Calculated properties

We ran r2SCAN+rVV10 on Tb2PbSe4 (space group P2/m) and found that its mean atomic volume is 29.6 Å3/atom.

When BeZnO2 (space group Pna2_1) is calculated with r2SCAN+rVV10, the mean atomic volume is 9.0 Å3/atom.